First-principles data

SnGe3O8 (space group C2/m) | PBE | V/N: 10.4 A^3/atom
PtPd2Ni3Si3 (space group Amm2) | MACE-MPA-0 (machine-learned potential) | G_H: 60.76 GPa | Hill Young's modulus E_H: 164.0 GPa | Poisson's ratio (Voigt–Reuss–Hill average): 0.349 | polycrystalline longitudinal elastic wave velocity v_l: 5.212 km s⁻¹ | polycrystalline transverse sound velocity: 2.508 km s⁻¹ | Debye temperature from elastic wave velocities: 359.2 K
WHfO4 (space group P2/c) | PBEsol (remark: doubtful: the average over energy may be far from the value at the Fermi level itself, and can even change the other way) | DOS near E_F (about ±0.4 eV): 0.233 states/eV per atom
CoNiSi2 (space group Pmc21) | GFN1-xTB (tight binding) | V/N: 13.0 A^3/atom
W3GeSi5 (space group Fmm2) | SCAN (remark: doubtful) | DOS near E_F (about ±0.2 eV): 0.070 states/eV per atom
Nb2O4Se (space group C2/m), at 6 GPa | PBEsol | calculated energy gap: 0.00 eV
Hf2Zr3S10, sheet, -2.4% biaxial strain in its plane | r2SCAN | lowest zone-centre optic mode frequency (negative when imaginary): 25.33 cm⁻¹
Si3Ge5 (space group Pmm2), -0.75% biaxial strain in the (100) plane | HSE06 | calculated minimum direct band gap: 1.127 eV
Ta2VSi6 (space group C222), -1.5% biaxial strain in the (001) plane | SevenNet-l3i5 (machine-learned potential) | V/N: 13.9 A^3/atom
Sn4SSe5Te2 (space group P3m1) | revTPSS | DOS near E_F (about ±0.4 eV): 0.264 states/eV per atom
Sr2TiNbO6 (space group P4/mmm) | PBEsol | formation energy per atom: -3.15 eV/atom
YAl3 (space group Pm-3m), on the lattice of YPt3 | AM05 | DOS near E_F (about ±0.2 eV): 0.253 states/eV per atom | Fermi-surface average of v_F: 9.202 10⁵ m/s